Computed values

## CrIrTe [Cmcm], +3.6% shear strain between [010] and [001]
r²SCAN+D3(BJ) results
density of states within about 0.2 eV of the Fermi level: 0.352 states/eV per atom
energy relative to the unstrained cell: 2.526 meV/atom
shear stress: 1.133 GPa

## Al4N2PSb [Pm], +0.5% uniaxial strain along [001]
HSE06 results
density of states within about 0.2 eV of the Fermi level: 0.095 states/eV per atom

## ScPt2Cu [I4/mmm]
r²SCAN+SOC results
density of states within about 0.2 eV of the Fermi level: 0.306 states/eV per atom
mean Fermi velocity: 6.337 10⁵ m/s

## orthorhombic black P, -2.25% uniaxial strain along [100], other dimensions held
r²SCAN+D3(BJ) results
density of states within about 0.2 eV of the Fermi level: 0.020 states/eV per atom
energy relative to the unstrained cell: 6.805 meV/atom
uniaxial stress, positive in tension: -5.116 GPa

## Hf2CuNi [Amm2]
GGA-PBEsol results
density of states within about 0.2 eV of the Fermi level: 0.979 states/eV per atom
mean Fermi velocity: 2.237 10⁵ m/s
Drude plasma energy (mean over directions): 2.873 eV
resistivity times mean free path, ρλ (mean over directions): 16.20 10⁻¹⁶ Ω m²

## SrMgZnIn2 [I-4m2]
WC results
density of states within about 0.2 eV of the Fermi level: 0.453 states/eV per atom

## PdPtH6 [R-3], -1.6% biaxial strain in the (10-10) plane
GGA-PBEsol results
density of states within about 0.2 eV of the Fermi level: 0.136 states/eV per atom
energy relative to the unstrained cell: 0.570 meV/atom
mean in-plane stress, positive in tension: -1.021 GPa

## ordered Ba0.5Ca0.5Sr2InO [I4/mmm]
HSE06 results
density of states within about 0.2 eV of the Fermi level: 0.521 states/eV per atom

## Ta2CO [P3m1]
HSE03 results
density of states within about 0.2 eV of the Fermi level: 0.120 states/eV per atom

## ZrRh2Ag [P4/mmm]
HSE12s results
density of states within about 0.2 eV of the Fermi level: 0.471 states/eV per atom
mean Fermi velocity: 5.063 10⁵ m/s

## Cu3AuInSn [P3m1]
N12 results
density of states within about 0.2 eV of the Fermi level: 0.323 states/eV per atom

## In2B3P2Sb3 [Imm2]
LDA results
remark: doubtful
density of states within about 0.2 eV of the Fermi level: 0.203 states/eV per atom

## Ti4GaSn [C2/m]
GGA-PBEsol results
density of states within about 0.2 eV of the Fermi level: 0.720 states/eV per atom
shear modulus (Hill average): 63.66 GPa
Young's modulus (Hill average): 163.6 GPa
Drude plasma energy (mean over directions): 3.283 eV
resistivity times mean free path, ρλ (mean over directions): 16.81 10⁻¹⁶ Ω m²
Poisson's ratio (Hill average): 0.285

## Sc3Al [Pm-3m]
mBEEF results
density of states within about 0.2 eV of the Fermi level: 1.465 states/eV per atom
mean Fermi velocity: 2.354 10⁵ m/s

## LaScNi2Sn2 [P-3m1]
r²SCAN results
density of states within about 0.2 eV of the Fermi level: 0.428 states/eV per atom
Drude plasma energy (mean over directions): 3.625 eV
Drude plasma energy (in the basal plane): 3.726 eV
Drude plasma energy (along c): 3.412 eV
resistivity times mean free path, ρλ (mean over directions): 19.42 10⁻¹⁶ Ω m²
resistivity times mean free path, ρλ (in the basal plane): 18.61 10⁻¹⁶ Ω m²

## LiPdAu6 [I4/mmm]
LAK results
density of states within about 0.2 eV of the Fermi level: 0.293 states/eV per atom

## tetragonal MoGe2, +1.6% uniaxial strain along [001]
GGA-PBEsol results
density of states within about 0.2 eV of the Fermi level: 0.276 states/eV per atom
mean Fermi velocity: 3.960 10⁵ m/s
energy relative to the unstrained cell: 3.634 meV/atom
uniaxial stress, positive in tension: 4.753 GPa

## Pb5Ge2Si3 [R3m], on the lattice of Sn5Ge2Si3
LAK results
remark: doubtful
density of states within about 0.2 eV of the Fermi level: 0.255 states/eV per atom

## Co3Ga2Al [P4/mmm]
BEEF-vdW results
density of states within about 0.2 eV of the Fermi level: 0.670 states/eV per atom

## Cu5Ge [R32], +0.8% biaxial strain in the (0001) plane
r²SCAN results
density of states within about 0.2 eV of the Fermi level: 0.284 states/eV per atom
energy relative to the unstrained cell: 1.359 meV/atom
mean in-plane stress, positive in tension: 2.093 GPa

## TiPt6Pd [P4/mmm], at 15 GPa
r²SCAN results
density of states within about 0.2 eV of the Fermi level: 0.809 states/eV per atom

## CoNiAl2 [P4/mmm]
r²SCAN+SOC results
density of states within about 0.2 eV of the Fermi level: 0.250 states/eV per atom
largest spin moment on one atom: 0.980 μB
largest orbital moment on one atom, in size: 0.029 μB

## ZrIrAgIn [F-43m]
HSE06 results
density of states within about 0.2 eV of the Fermi level: 0.602 states/eV per atom
mean Fermi velocity: 4.681 10⁵ m/s

## Sc2GaSi2 [P4/mbm]
GGA-PBEsol results
density of states within about 0.2 eV of the Fermi level: 0.340 states/eV per atom
shear modulus (Hill average): 68.24 GPa
Young's modulus (Hill average): 167.3 GPa
elastic constant C11: 161.7 GPa
elastic constant C12: 80.70 GPa
elastic constant C13: 61.65 GPa

## SrMgAl4 [P6/mmm], +2% uniaxial strain along [11-20]
HISS results
density of states within about 0.2 eV of the Fermi level: 0.379 states/eV per atom

## AgLaSn [P6_3/mmc]
r²SCAN+SOC results
density of states within about 0.2 eV of the Fermi level: 0.213 states/eV per atom

## TaPt6Al [P4/mmm]
AM05 results
density of states within about 0.2 eV of the Fermi level: 0.205 states/eV per atom

## SrLaAu2P2 [P-3m1], on the lattice of SrLaPt2P2
GGA-PBEsol results
density of states within about 0.2 eV of the Fermi level: 0.376 states/eV per atom

## NiCu3Mg2 [P-3m1], on the lattice of NiCu3Al2
r²SCAN results
density of states within about 0.2 eV of the Fermi level: 0.465 states/eV per atom

## Nb3C2 [C2/m]
r²SCAN results
density of states within about 0.2 eV of the Fermi level: 0.491 states/eV per atom

## Sc2PBi [P6_3/mmc], +0.5% biaxial strain in the (11-20) plane
LDA results
remark: doubtful: it relaxed to a cell whose proportions differ from the given one's by over 8%
density of states within about 0.2 eV of the Fermi level: 0.672 states/eV per atom
energy relative to the unstrained cell: 0.292 meV/atom
mean in-plane stress, positive in tension: 0.401 GPa

## SnTiGe2Te2 [P4mm], +2.4% uniaxial strain along [001], other dimensions held
WC results
density of states within about 0.2 eV of the Fermi level: 0.457 states/eV per atom